Simulation summary

| Formula | Method | Result |
|---|---|---|
| P4/mmm TaRu(110) on P-31c Ti3O(0001), fit 2 | r2SCAN+rVV10 | work of separation (WoS) 4.82 J/m^2; shortest nearest-neighbour distance across the interface 2.48 Å; work function difference (film minus the substrate) -0.0551 eV |
| hexagonal SrIn2P2 (0001) deposited on trigonal BaMg2As2 (0001) | r2SCAN+rVV10 with HSE06 band edges | valence band discontinuity ΔEv (positive if higher in the film) 0.934 eV; conduction band discontinuity ΔEc (positive if higher in the film) 0.363 eV |
| Pm-3m HfRu(100) on P4/mmm Ba2Nb5O9(001), fit 2 | r2SCAN+rVV10 | work of separation (WoS) 2.55 J/m^2; shortest nearest-neighbour distance across the interface 2.20 Å; work function difference (film minus the substrate) 1.10 eV |
| cubic Li2Te (111)/trigonal BaMg2As2 (0001) interface | r2SCAN+rVV10 | work of separation (WoS) 1.04 J/m^2; shortest nearest-neighbour distance across the interface 2.59 Å; dipole-induced potential shift at the interface -0.875 eV |